Simulation summary

formula, space group, case, method, remark, surface energy [J/m²]
monoclinic Ga2Al3P2As3, "Cm, No. 8", "(010) surface plane, 4.0 Å film", SCAN, doubtful: it includes the strain energy of another functional's geometry, 0.7
rock-salt LuS, Fm-3m, "(001) surface, 10.6 Å film", SevenNet-l3i5 (machine-learned potential), -, 0.5
C11b Cr2Al, I4/mmm, "(110) surface, 10.3 Å film", SevenNet-l3i5 (machine-learned potential), -, 2.8
tetragonal MgHg2, "I4/mmm, No. 139", "(110) surface plane, 8.3 Å film", PBE, -, 0.3